Calculated properties

Crystal & System & Method & Remark & Zn 2p3/2 core-level binding energy (CLBE, from the surface's pre-adsorption vacuum level, aligned to one measured peak) [eV] \\
\hline
hydroxylated wurtzite ZnO(0001), with 5.6 bridging OH per nm² & surface Zn atom (bonded to 4 O; 1.2 Å below the adsorbate-free surface's top heavy atom; one of 3 alike) beside the adsorbed product of the step O-H* + WF6 → O-WF5* + HF, coverage 0.92 per nm² & r2SCAN ΔSCF on r2SCAN+rVV10 geometries & its lab check passed, but had no case like this; the slab has an unscreened polarization field; the slab's own field lowers the top's lines by roughly 0.2 eV against the substrate's; its calibration, in a metal, may not carry over; the product may have lower forms & 1024.62 \\
amorphous InGaZnO$_{4}$ surface with OH at an areal density of 6.9 nm⁻² & Zn atom (in HOZn; bonded to O, and to 3 O of the surface) of the adsorbed product of the step O-ZnEt* + H2O → O-Zn(OH)* + C2H6 (earlier: ZnEt2 binds at O-H and loses Et as C2H6), coverage 0.86 per nm² & PBEsol ΔSCF on r2SCAN+rVV10 geometries & its lab check passed, but had no case like this; one small patch, and a learned potential made the glass; the surface is metastable, as it has a lower form; its calibration, in a metal, may not carry over; the product may have lower forms & 1026.70 \\